Calculated properties

| Formula | Symmetry | Theory | Remark | Top optical phonon [cm-1] |
|---|---|---|---|---|
| N2SiZn | R3m | PET-OMat-S+D3(BJ) (machine-learned potential) | without LO-TO splitting | 1008 |